Calculated properties

V2GdO4 (space group Pnma, no. 62) / HSE06 hybrid DFT / calculated band-gap energy: 1.62 eV